Computed values

r2SCAN+rVV10 gives trigonal CuSnP (P-3m1, trigonal) an E_f of 0.0 eV/atom.